Calculated properties

compound	symmetry	case	theory	remark	result
gas-phase reaction PF3 → PF2 + F	-	-	a collision-limit estimate on CCSD(T)//PBE0-D3(BJ) with Lindemann falloff	not checked against measurements	log10 of an upper bound on the rate constant in s⁻¹ at 300 °C, in 100 Pa of N2 -35.9
B at the coincidence interface of Ru(0001) with O-terminated α-quartz SiO2(0001)	-	most stable interstitial site, one solute atom per 0.82 nm², matched at 13:4 surface cells, rotated by 13.9°, SiO2 strained by -0.9% and -0.9%	r²SCAN	not checked against measurements; an idealized interface, with no sites tried inside the SiO2	solute trapping energy relative to an interstitial site in bulk Ru, negative if trapped -2.93 eV
α-CaF2	-	oxygen interstitial defect (O_i)	HSE06	a lower state may be missing; the guest may have taken a host atom's site; this method missed its lab check on levels	no-phonon line energy for hole trapping by the defect in charge state -2 4.98 eV; E_rel (h⁺ capture at q = -2) 1.85 eV; average phonon energy for hole capture in charge state -2 43 meV; lower-bound Huang-Rhys factor for capture of a hole by the defect with charge -2 42.8; classical barrier ΔE_b for non-radiative hole capture in the -2 charge state 1.31 eV; luminescence peak if a centre of charge -2 captures a hole radiatively 3.12 eV
amorphous Si3N4, surface groups: 4.3 NH2/nm² + 4.3 NH/nm²	-	MoO2Br2 adsorbed, 1.16 nm² cell, gas at 10 Pa	transition-state theory on HSE06-D3(BJ)//r²SCAN+rVV10	not checked against measurements; one patch of a glass that a learned potential made; the slab has a lower form	log10 θ_eq of the intact molecule at 250 °C, neglecting reactions 0.0
clean ruthenium (0001) surface	-	reaction [C4H9S]* + HfCl4 → Cl* + [C4H9S]HfCl3 at a full inhibitor layer of butanethiol (bound by BuSH → C4H9S* + ½ H2; 5.7 per nm²), less one molecule per cell,, 1.57 nm² cell	optB88-vdW//r²SCAN+rVV10	not checked against measurements; from a constrained structure, not a true saddle; the top may be a constrained point on the way into the layer	transition-state level, with the zero of energy at the separated reactants 0.66 eV
amorphous SiO2 with 4.1 OH per nm²	-	reaction [C4H7O2]* + Ru(tmm)(CO)3 → [C4H7O2]Ru(tmm)(CO)2* + CO (Ru(tmm)(CO)3 = tricarbonyl(trimethylenemethane)ruthenium) at a full inhibitor layer of butanoic acid (bound by nPrCOOH + OH* → C4H7O2* + H2O; 3.4 per nm²), 1.45 nm² cell	HSE06-D3(BJ)//r²SCAN+rVV10	not checked against measurements; an unconfirmed saddle; one patch of a glass that a learned potential made; the slab has a lower form	transition-state level, with the zero of energy at the separated reactants 1.32 eV; barrier height measured from the adsorbed state 2.01 eV
In-Ga-Zn oxide (amorphous, 2:2:1 metal atomic ratio)	-	O atom (bonded to 3 In and 1 Ga at 1.99 to 2.58 Å), defect-free, quenched sample 5	LAK on r²SCAN geometries	such values missed their lab check; a learned potential made the glass	C_Q(¹⁷O) 3.10 MHz
Os	No. 194	free-standing [10-10] NW (diameter 0.87 nm), 20 atoms per repeat	RPBE on rescaled r²SCAN geometries	functionals differ widely on its moments	maximum magnetic moment per atomic site 0.00 Bohr magnetons
the reaction Al(C2H5)3Cl* + ScCp2* → Sc(C2H5)Cp2* + Al(C2H5)2Cl* on Al/Sc-terminated Al3Sc(111)	-	-	r²SCAN+rVV10//rev-vdW-DF2	this method puts whole depositions too far uphill	ΔE_rxn (species adsorbed separately) -0.30 eV
CHCHCC* on Si-terminated CoSi2(111)	-	-	rev-vdW-DF2	this method missed its lab check	formation energy (reference species: CH4(g), H2(g)) 6.00 eV
gas-phase dissociation SiH2(SMe2)⁺ → SiH2⁺ + Me2S	-	-	ωB97M-V//ωB97X-D3(BJ)	not checked against measurements	dissociation energy (T = 0 K) 3.10 eV
SiC	No. 186	phosphorus on the silicon sublattice at the Si core of a basal 30° Shockley partial, 4H polytype, Burgers vector 1/3⟨1-100⟩, line along ⟨11-20⟩, glide plane (0001), core structure: glide set, with its core atoms paired along the line, one defect per 12.3 Å of line	HSE06 on r²SCAN geometries	the same calculation in r2SCAN missed its lab check in Si	defect–dislocation binding energy at E_F = E_V + 0.72 eV, positive for attraction 0.73 eV; defect–dislocation binding energy at E_F = E_V + 2.96 eV, positive for attraction 0.73 eV
hydroxylated monoclinic HfO2(-111) with 2.3 terminal OH, 2.3 bridging OH and 2.3 H2O per nm², with N2 adsorbed	-	coverage 0.76 per nm², intact	r²SCAN+rVV10	-	shortest bond from adsorbate N to surface Hf 2.60 Å; largest N-N bond length change, adsorbed minus free molecule 0.000 Å
P21/c HfO2 with 12.5% of the cations replaced by Gd, charge-balanced by O vacancies at 3.12% site concentration	-	clamped to the polar phase's (001) plane at +2% biaxial strain, in its own lowest orientation, one quasi-random Hf28Gd4O62 cell	r²SCAN+rVV10	-	mean Z* of Gd 3.96 e; mean Z* of Hf 5.08 e; mean Z* of O -2.55 e
beta-Ga2O3	-	nitrogen-on-oxygen substitution (N_O), charge 0, spin 1/2, on the O site with 3 Ga at a mean 1.87 Å, about Cs symmetry, nucleus: N with 3 Ga at 1.88 to 1.96 Å, part of the defect and with the most spin	r²SCAN on HSE06 geometries	-	C_Q(¹⁴N) 4.05 MHz; integrated spin magnetization in the atom's Voronoi volume 0.869 electrons
gas-phase dissociative ionization e⁻ + Si(NH2)(NMe2) → Si(NH2) + NMe2⁺ + 2 e⁻	-	-	ωB97M-V//ωB97X-D3(BJ)	not checked against measurements; a ground state's spin is unsure; the ion is taken intact, though it has a lower isomer	E_th (thermochemical, 0 K) 12.60 eV
reaction Ni(tmeda)Cl2* + Al(N(CH3)2)2* → Ni(tmeda)Cl* + Al(N(CH3)2)2Cl* on Al/Ni-terminated NiAl(110)	-	tmeda: tetramethylethylenediamine	optB88-vdW//rev-vdW-DF2	the same calculation in rev-vdW-DF2 missed its lab check; no saddle was found on the path	activation energy along the proposed path, from separately adsorbed reactants 0.21 eV
PtAg3	Pm-3m	r2SCAN structure	PBEsol	-	ρ₀ × λ, isotropic constant electron mean free path 10.1 ×10⁻¹⁶ Ω m²
gaseous ZnEt2(py)	-	name: diethyl(pyridine)zinc	ωB97M-V//ωB97X-D3(BJ)	-	C 2p weight in the hole orbital created by vertical ionization 79 %; H 1s weight in the hole orbital created by vertical ionization 10 %; C 2s weight in the hole orbital created by vertical ionization 6 %; weight of the vertical-ionisation hole orbital outside the span of the occupied free-atom shells 4 %; hole-orbital RMS radius (vertical ionisation) 2.3 Å
gaseous MoO2Cl2(AsH3)	-	name: (arsine)dichlorodioxomolybdenum	binary-encounter-Bethe (BEB) theory on Hartree-Fock orbitals with an ωB97M-V threshold	not checked against measurements; Hartree-Fock's electronic state may differ from DFT's	ionization rate constant K_iz for Maxwellian electrons at T_e = 2 eV 2.1e-16 m³/s; ionization rate constant K_iz for Maxwellian electrons at T_e = 3 eV 2.2e-15 m³/s; ionization rate constant K_iz for Maxwellian electrons at T_e = 5 eV 1.7e-14 m³/s; ionization rate constant K_iz for Maxwellian electrons at T_e = 10 eV 1e-13 m³/s
amorphous In-Zn oxide (In:Zn = 1:1)	-	O atom (of those within 4 Å) whose 1s level changes most at an O vacancy (charge +2)	r²SCAN with half a core hole	such values missed their lab check; a learned potential made the glass; some sites aren't minima in HSE06; some sites include a lasting rearrangement of the glass	⟨E_onset⟩ of the O K edge (mean of 16 sites, σ_abs = 0.25 Mb, broadening 1 eV, aligned to exp. ZnO peak) 531.22 eV; lowest O K-edge XAS onset energy among 16 sites (at a cross section of 0.25 Mb, broadened by 1 eV, aligned to the experimental ZnO peak) 530.48 eV; max E_onset of the O K edge (16 sites, σ_abs = 0.25 Mb, broadening 1 eV, aligned to exp. ZnO peak) 531.89 eV; variability (1 SD) of the O K-edge absorption threshold across 16 sites 0.38 eV; mean E_onset at the O K edge (6 sites bonded to 2 In + 2 Zn, threshold 0.25 Mb, broadening 1 eV, calibrated to expt. ZnO peak) 531.35 eV; mean E_onset at the O K edge (4 sites bonded to 3 In + 1 Zn, threshold 0.25 Mb, broadening 1 eV, calibrated to expt. ZnO peak) 531.30 eV
the second transition state in the aqueous cleavage of the Si-O bond of Si(OSiH3)F2-OSiH3 (a cluster model of SiO2) by HF2⁻	-	3 further explicit waters, etchant at 1 mol/L, associative path; at this point: Si-F forms and 3 H transfers	ωB97M-V/SMD//B3LYP-D4	-	Wiberg bond index of the Si–O bond to the leaving group 0.62; intrinsic atomic orbital partial charge on the central silicon atom 1.95 e; IAO-derived partial atomic charge on the O being displaced -1.03 e; Si-F WBO (bond being formed) 0.21
Rh_2 cluster on the clean RuAl(110) surface	-	lowest form found, unreacted with the surface	RPBE	the same calculation in r2SCAN+rVV10 missed its lab check	energy gain per atom on clustering of isolated adatoms (positive if clustering is favorable) 0.14 eV; single-atom removal energy, referenced to an isolated adatom on the surface 0.28 eV; formation energy per atom relative to the bulk metal 0.51 eV; binding energy per atom relative to free atoms (positive = bound) 4.47 eV
C on O's site in a stack of monoclinic HfO2(010) between TiN(001) electrodes with 3.7 more O per nm²	-	2.2 Å from the electrode's outer plane at interface 1, at a site bonded to 2 Hf + 1 Ti, 9.4×10¹³ per cm²	r²SCAN	one site in one model; not checked against measurements	defect formation energy (DFE) at the electrode's E_F, w.r.t. C(graphite) and molecular O2 6.77 eV